{"formula": "Al2MgPt9", "sg": "P4/mmm, no. 123", "case": "Ga replacing Al, substituted fraction x = 1/8", "xc": "DFT-r2SCAN", "density of states within about 0.4 eV of the Fermi energy [states/eV per atom]": 0.622}